Calculated properties

Task: estimate the DFT (r2SCAN) result for SrPd2B2C (I4/mmm).
Answer: ρλ figure of merit along the worst transport axis 26.7 ×10⁻¹⁶ Ω m²